First-principles data

Formula	Functional	Remark	Log10 of the forward rate constant in s⁻¹ (200 °C)	Log10 of the forward rate constant in s⁻¹ (300 °C)	Log10 of the forward rate constant in s⁻¹ (400 °C)	Log10 of the backward rate constant in s⁻¹ (300 °C, per site at unit coverages)
elementary step CHOH* + * → COH* + H* on Mo(321)	harmonic transition-state theory on rev-vdW-DF2	this method missed its lab check on barriers	10.9	11.3	11.6	3.8